Calculated properties

DFT (r2SCAN) gives Al2Lu5LaO12 [#8] an average bond length from Al to its 4 closest atoms of 1.773 angstrom. DFT-PBE gives Al2ScGaN4 [#6] an average bond length from Al to its 4 closest atoms of 1.925 angstrom and an average bond length from Sc to its 4 closest atoms of 2.073 angstrom. DFT (r2SCAN) gives In5AlGa6As3Sb9 [#8] an average bond length from Al to its 4 closest atoms of 2.647 angstrom and an average bond length from In to its 4 closest atoms of 2.743 angstrom. DFT-PBE predicts that AuAlGa4In2Sb8 [#8] has an average bond length from Al to its 4 closest atoms of 2.708 angstrom and an average bond length from Au to its 4 closest atoms of 2.691 angstrom. DFT-PBE gives AlGaO3 [#8] an average bond length from Al to its 4 closest atoms of 1.857 angstrom. DFT-PBEsol gives GaAlSc4N6 [#8] an average bond length from Al to its 4 closest atoms of 1.948 angstrom and an average bond length from Ga to its 4 closest atoms of 1.996 angstrom. DFT-PBE predicts that Al8P7Sb [Cm] has an average bond length from Al to its 4 closest atoms of 2.424 angstrom. DFT-PBEsol gives InAl3Hg2Te8 [#5] an average bond length from Al to its 4 closest atoms of 2.642 angstrom and an average bond length from In to its 4 closest atoms of 2.787 angstrom.